Calculated properties

* Ni$_{3}$Si (trinickel silicide) (Pm-3m, no. 221), solute Be atoms, rich limits from the elemental reference phases or the onset of spontaneous vacancy formation, neglecting secondary compound phases: optB86b-vdW on r²SCAN geometries (remark: not checked against measurements) equilibrium E$_{a}$ for interstitial diffusion from the ground-state site, Ni-rich 3.34 eV, equilibrium E$_{a}$ for interstitial diffusion from the ground-state site, Si-rich 3.55 eV
* TaC (tantalum carbide) (Fm-3m, no. 225), solute V atoms, rich limits from the elemental reference phases or the onset of spontaneous vacancy formation, neglecting secondary compound phases: PBEsol on r²SCAN geometries (remark: not checked against measurements) equilibrium E$_{a}$ for interstitial diffusion from the ground-state site, Ta-rich 9.05 eV, equilibrium E$_{a}$ for interstitial diffusion from the ground-state site, C-rich 9.48 eV
* RhSi (rhodium silicide) (Pnma, no. 62), solute Sb atoms, rich limits from the elemental reference phases or the onset of spontaneous vacancy formation, neglecting secondary compound phases: r2SCAN (remark: not checked against measurements) equilibrium E$_{a}$ for interstitial diffusion from the ground-state site, Rh-rich 6.49 eV, equilibrium E$_{a}$ for interstitial diffusion from the ground-state site, Si-rich 4.80 eV
* TaSi$_{2}$ (tantalum disilicide) (P6$_{2}$22, no. 180), solute In atoms, rich limits from the elemental reference phases or the onset of spontaneous vacancy formation, neglecting secondary compound phases: r2SCAN (remark: not checked against measurements) equilibrium E$_{a}$ for interstitial diffusion from the ground-state site, Ta-rich 6.67 eV, equilibrium E$_{a}$ for interstitial diffusion from the ground-state site, Si-rich 5.98 eV
* MoP (molybdenum phosphide) (P-6m2, no. 187), solute Pd atoms, rich limits from the elemental reference phases or the onset of spontaneous vacancy formation, neglecting secondary compound phases: RPBE on r²SCAN geometries (remark: not checked against measurements) equilibrium E$_{a}$ for interstitial diffusion from the ground-state site, Mo-rich 5.05 eV, equilibrium E$_{a}$ for interstitial diffusion from the ground-state site, P-rich 6.31 eV
* Ni$_{2}$Si (dinickel silicide) (Pnma, no. 62), solute Os atoms, rich limits from the elemental reference phases or the onset of spontaneous vacancy formation, neglecting secondary compound phases: PBEsol on r²SCAN geometries (remark: not checked against measurements) equilibrium E$_{a}$ for interstitial diffusion from the ground-state site, Ni-rich 5.07 eV, equilibrium E$_{a}$ for interstitial diffusion from the ground-state site, Si-rich 6.00 eV
* Ta$_{4}$N$_{5}$ (I4/m, no. 87), solute Zr atoms, rich limits from the elemental reference phases or the onset of spontaneous vacancy formation, neglecting secondary compound phases: RPBE on r²SCAN geometries (remark: not checked against measurements) equilibrium E$_{a}$ for interstitial diffusion from the ground-state site, Ta-rich 5.97 eV, equilibrium E$_{a}$ for interstitial diffusion from the ground-state site, N-rich 7.74 eV
* Mo2C (Pbcn), dissolved Ga, rich limits set by the pure elements or spontaneous vacancies, ignoring other compounds: r2SCAN (remark: not checked against measurements) equilibrium E$_{a}$ for interstitial diffusion from the ground-state site, Mo-rich 4.17 eV, equilibrium E$_{a}$ for interstitial diffusion from the ground-state site, C-rich 4.42 eV